DFT results

When CoPtSi4 (No. 123) (at 12 GPa) is calculated with HSE06, the DOS within ~0.2 eV of EF is 0.192 states/eV per atom.